| formula | symmetry | system | functional | remark | result | expt. |
|---|---|---|---|---|---|---|
| Hf6SnBi2 | P-62c | - | PET-MAD-S 1.6 (machine-learned potential) | - | Voigt–Reuss–Hill shear modulus 45.39 GPa; Young's modulus E in the Hill approximation 120.2 GPa; max. Γ phonon freq. (computed cell) 204.0 cm^-1; ν (Hill average) 0.325; isotropic aggregate V_P 3.663 km/s; shear sound speed (polycrystalline) 1.866 km/s | - |
| MgScHf | I4mm | - | MACE-MPA-0 (machine-learned potential) | - | Voigt–Reuss–Hill shear modulus 37.64 GPa; Young's modulus E in the Hill approximation 94.31 GPa; elastic tensor component C11 140.1 GPa; elastic tensor component C12 16.56 GPa; elastic tensor component C13 50.52 GPa; elastic tensor component C33 70.06 GPa | - |
| CaMg2Co | Cmcm | - | SevenNet-l3i5 (machine-learned potential) | - | Voigt–Reuss–Hill shear modulus 18.11 GPa; Young's modulus E in the Hill approximation 46.23 GPa; ν (Hill average) 0.276; isotropic aggregate V_P 4.578 km/s; shear sound speed (polycrystalline) 2.545 km/s; elastic Debye temperature θ_D 301.5 K | - |
| tetragonal Pd-Cu-Ga compound Pd₄Cu₃Ga | I4/mmm, #139 | - | PET-MAD-S 1.6 (machine-learned potential) | - | Voigt–Reuss–Hill shear modulus 37.77 GPa; Young's modulus E in the Hill approximation 104.1 GPa; elastic tensor component C11 233.5 GPa; elastic tensor component C12 56.13 GPa; elastic tensor component C13 135.6 GPa; elastic tensor component C33 156.0 GPa | - |
| hexagonal rubidium calcium lutetium fluoride RbCaLuF₆ | P-6, #174 | - | PET-MAD-S 1.6 (machine-learned potential) | - | Voigt–Reuss–Hill shear modulus 37.37 GPa; Young's modulus E in the Hill approximation 96.95 GPa; ν (Hill average) 0.297; isotropic aggregate V_P 4.777 km/s; shear sound speed (polycrystalline) 2.567 km/s; elastic Debye temperature θ_D 358.5 K | - |
| monoclinic barium calcium oxide BaCa₅O₆ | C2/m, #12 | - | MACE-MPA-0 (machine-learned potential) | - | Voigt–Reuss–Hill shear modulus 60.68 GPa; Young's modulus E in the Hill approximation 149.6 GPa; ν (Hill average) 0.232; isotropic aggregate V_P 6.694 km/s; shear sound speed (polycrystalline) 3.952 km/s; elastic Debye temperature θ_D 523.5 K | - |
| Ga2SnI6 | R3 | - | SevenNet-0+D3(BJ) (machine-learned potential) | - | Voigt–Reuss–Hill shear modulus 5.64 GPa; Young's modulus E in the Hill approximation 14.98 GPa; elastic tensor component C11 25.89 GPa; elastic tensor component C12 10.89 GPa; elastic tensor component C13 9.45 GPa; elastic tensor component C33 19.78 GPa | - |
| hexagonal Rb₂Cs₄SbP | P-6m2, #187 | on the lattice of Cs4K2SbP | DFT-r2SCAN | - | Voigt–Reuss–Hill shear modulus 5.63 GPa; Young's modulus E in the Hill approximation 14.86 GPa; elastic tensor component C11 24.41 GPa; elastic tensor component C12 13.91 GPa; elastic tensor component C13 6.70 GPa | - |
| CoPS | Pmn21 | - | PET-OMat-S (machine-learned potential) | - | Voigt–Reuss–Hill shear modulus 103.6 GPa; Young's modulus E in the Hill approximation 251.0 GPa; total energy with respect to the Pca21 structure 19.30 meV/atom; ν (Hill average) 0.211; isotropic aggregate V_P 7.551 km/s; shear sound speed (polycrystalline) 4.568 km/s | - |
| tetragonal sodium tungsten oxide Na₄WO₅ | I4, #79 | - | DFT-r2SCAN | - | Voigt–Reuss–Hill shear modulus 32.86 GPa; Young's modulus E in the Hill approximation 80.93 GPa; elastic tensor component C11 93.03 GPa; elastic tensor component C12 32.53 GPa; elastic tensor component C13 40.00 GPa | - |
| tetragonal silver gallium selenide AgGaSe₂ | P4₂/m, #84 | - | SevenNet-0 (machine-learned potential) | - | Voigt–Reuss–Hill shear modulus 3.17 GPa; Young's modulus E in the Hill approximation 8.12 GPa; elastic tensor component C11 12.83 GPa; elastic tensor component C12 -0.93 GPa; elastic tensor component C13 1.79 GPa; elastic tensor component C33 31.75 GPa | - |
| monoclinic TaF₃Br | C2/m, #12 | - | SevenNet-0+D3(BJ) (machine-learned potential) | doubtful: it relaxed to a cell whose proportions differ from the given one's by over 8% | Voigt–Reuss–Hill shear modulus 7.32 GPa; Young's modulus E in the Hill approximation 19.48 GPa; ν (Hill average) 0.330 | - |
| Zn2Cd2SeTe3 | Amm2 | - | MACE-MPA-0 (machine-learned potential) | - | Voigt–Reuss–Hill shear modulus 16.23 GPa; Young's modulus E in the Hill approximation 43.09 GPa; ν (Hill average) 0.327; isotropic aggregate V_P 3.424 km/s; shear sound speed (polycrystalline) 1.735 km/s; elastic Debye temperature θ_D 183.4 K | - |
| cubic Ti-Ni-Sn compound TiNiSn | F-43m, #216 | on the lattice of ZrNiSn | DFT-r2SCAN | - | Voigt–Reuss–Hill shear modulus 57.99 GPa; Young's modulus E in the Hill approximation 141.1 GPa; elastic tensor component C11 162.6 GPa; elastic tensor component C12 43.20 GPa; elastic tensor component C44 56.88 GPa | unstrained TiNiSn (half-Heusler, F-43m): shear modulus 67.5 GPa (isotropic polycrystal, printed as c44, RUS), Young's modulus 171.6 GPa (polycrystal, RUS) |
| Fe2PdPt6 | C2/m | - | EAM (force field) | - | Voigt–Reuss–Hill shear modulus 73.21 GPa; Young's modulus E in the Hill approximation 201.7 GPa; ν (Hill average) 0.377; isotropic aggregate V_P 4.505 km/s; shear sound speed (polycrystalline) 2.000 km/s; elastic Debye temperature θ_D 278.8 K | - |
| tetragonal TaAsTe | P4/nmm, #129 | - | MACE-MPA-0 (machine-learned potential) | - | Voigt–Reuss–Hill shear modulus 14.68 GPa; Young's modulus E in the Hill approximation 38.87 GPa; elastic tensor component C11 105.4 GPa; elastic tensor component C12 54.83 GPa; elastic tensor component C13 9.12 GPa; elastic tensor component C33 37.78 GPa | - |